We ran r²SCAN on IrAl (CsCl prototype), Σ3 (111)[1-10] symmetric tilt grain boundary, Ru on Al site (substituting on the most open Al site, one solute atom per 0.62 nm²) (remark: not checked against measurements) and found that its segregation energy E_seg (zero: solute substituting in bulk IrAl, negative: bound) is -1.52 eV.